{"formula": "adsorbed CF3 on a fluorinated α-Al2O3 (0001) surface carrying 15.3 bridging F atoms per nm²", "case": "molecularly adsorbed at 0.73 per nm²", "xc": "r2SCAN+rVV10", "smallest interatomic distance between non-bonded adsorbate F and surface F atoms [Å]": 2.94, "largest C-F bond length change upon adsorption [Å]": 0.000}